DFT results

Calculations on FeAlGe (001) in No. 129 (film thickness 10.9 Å) with HISS yield an electron work function of 3.99 eV. With r²SCAN, we obtain for TaRhCoZn (100) in No. 119 (film thickness 8.0 Å) an electron work function of 4.63 eV. Calculations on Zr3Nb2N5 (110) in No. 12 (film thickness 12.0 Å) with HSE06 yield an electron work function of 3.45 eV. Calculations on W4Rh5Zn (101) in No. 123 (film thickness 5.4 Å) with HSEsol yield an electron work function of 4.30 eV. Calculations on the (10-10) surface of Ti2ZnN in P63/mmc (7.8 Å film) with HSE06 yield an electron work function of 3.90 eV. Calculations on CoPt2O6 (11-20) in No. 162 (film thickness 10.2 Å) with PBEsol yield an electron work function of 6.42 eV. With r²SCAN, we obtain for Y3PtPd2Sn3 (10-10) in No. 189 (film thickness 19.3 Å) an electron work function of 3.19 eV. Calculations on a thin film exposing the (110) face of Sr2Ni3 (thickness ~9 Å, Ba replacing the outermost Sr atoms) with PBEsol yield an electron work function of 2.58 eV. Calculations on YPdBi2 (100) in No. 129 (film thickness 9.2 Å) with vdW-DF3-opt2 yield an electron work function of 4.05 eV. Calculations on a two-dimensional structure of NbSn2S6 in No. 162 (2L) with rVV10 (remark: doubtful: the cells may differ in a second way, such as a distortion that only some of them made, so their differences needn't come from the stated change) yield an electron work function of 6.12 eV. Calculations on PtCu6 (101) in No. 139 (film thickness 8.0 Å) with r²SCAN yield an electron work function of 4.59 eV. Calculations on Ir3Zn7 (100) in No. 12 (film thickness 20.0 Å) with r2SCAN+SOC yield an electron work function of 4.82 eV.